Simulation summary

r²SCAN ΔSCF run on hexagonal La2O3 (space group P-3m1), Sr on La's site next to a vacancy of O, charge +1, on the O site with 4 La at 2.37 to 2.45 Å, atom: O with 5 La at 2.63 to 2.78 Å and 1 Sr at 2.68 Å, 2.7 Å from the defect (remark: such values missed their lab check) finished: core-level O 1s binding-energy shift (relative to the same site in the perfect crystal) = -0.01 eV, core-level O 1s binding-energy shift (relative to the mean over O's sites in the perfect crystal) = -0.27 eV, initial-state part of the O 1s shift (relative to the same site in the perfect crystal) = -0.05 eV, final-state (screening) part of the O 1s shift (relative to the same site in the perfect crystal) = 0.04 eV
PBEsol run on gold (space group Fm-3m), Ni on Au's site at the 1/2⟨110⟩ edge dislocation, b = 1/2⟨110⟩, line direction ⟨112⟩, slip plane (111), defect spacing of 10.0 Å along the line finished: distance from Ni to its nearest atom (at the core) = 2.65 Å, Löwdin charge of Ni (at the core) = 0.16 e, distance of its best site from the core's centre = 5.6 Å, excess Voronoi volume of its best site in the clean core = -1.3 %
PBEsol run on α-cristobalite SiO2(101) slab bearing 4.9 single silanols (≡Si-OH) per square nanometer of surface, band of the antisymmetric C-H stretch of CH2 bonded to C and O (the lower in wavenumber of 2 such; one mode per cell) at the reacting site after the step O-HfCl3* + glycol → O-HfCl2(OCH2CH2OH)* + HCl (earlier: HfCl4 binds at O-H and loses Cl as HCl), 1.6 nm² supercell (remark: not checked against measurements; another conformer than in r2SCAN+rVV10; the product may have lower forms) finished: infrared intensity (per cell, field normal to the surface) = 81 km/mol
r²SCAN+rVV10 run on substrate-free HfO2 film 7 cation layers thick, cut parallel to the (112) plane of the tetragonal P42/nmc crystal, clean slab, indexed to a 3.6 × 3.6 × 5.2 Å bulk cell (remark: not checked against measurements) finished: effective coordination number in cation layer 1 (counted from the surface, mean of both faces) = 5.2, effective coordination number in cation layer 2 (counted from the surface, mean of both faces) = 5.8, effective coordination number in cation layer 3 (counted from the surface, mean of both faces) = 6.6, effective coordination number in cation layer 4 (counted from the surface, mean of both faces) = 6.2